transition-state theory on r2SCAN+rVV10 gives tricarbonyl(trimethylenemethane)ruthenium adsorbed on a full inhibitor layer of benzotriazole (bound by benzotriazole + OH* → C6H4N3* + H2O; 2.1 per nm²), less one molecule per cell, on a-SiO$_2$ (4.1 OH/nm²) (1.45 nm² surface unit cell) (remark: not checked against measurements; one patch of a glass that a learned potential made; the reference layer relaxed to a lower form; the slab has a lower form; with estimated vibrations) an Arrhenius desorption activation energy of the intact molecule at 250 °C of 0.62 eV, a base-10 logarithm of the Arrhenius A factor for non-dissociative desorption in s⁻¹ at 250 °C of 17.6, a log10(k$_{des}$/s⁻¹) for molecular desorption at 150 °C of 10.1, a log10(k$_{des}$/s⁻¹) for molecular desorption at 250 °C of 11.6 and a log10(k$_{des}$/s⁻¹) for molecular desorption at 350 °C of 12.5.